Computed values

Crystal & Symmetry & Theory & Refractive index in the long-wavelength limit & High-frequency dielectric constant & Optical constant n at 589 nm & Birefringence in the long-wavelength limit & Birefringence Δn at 589 nm & Abbe number (ν$_{d}$) \\
\hline
CuMgF5 & P21/c & r²SCAN shifted to the HSE06 gap & 1.65 & 2.72 & 1.71 & 0.062 & 0.085 & 14 \\